| Crystal | System | Functional | Remark | Initial-state average ICOHP of the back bonds to Hf left unbroken, for surface N that gains 1 added H neighbours [eV] | Final-state average ICOHP of the unbroken back bonds to Hf of surface N atoms having 1 added H neighbours [eV] |
|---|---|---|---|---|---|
| HF-adsorbed aminated monoclinic HfO₂(001) (3.8 HF/nm² on a surface with 3.8 bridging NH₂/nm² and 3.8 bridging OH/nm²) | A = 1.05 nm² per surface cell | r2SCAN+rVV10 | a rebuilt layer, which a real surface needn't reach; from a provisional projection; the starting surface has a lower form | -4.45 | -3.02 |